Computed values

With HSE06+D3, we obtain for Ca2ClFAt2 in P-4m2, No. 115 (remark: doubtful: the cell and its end members may not have kept one structure) a ΔE_mix vs. P4/nmm CaFAt and P4/nmm CaClAt of 92.47 meV/atom.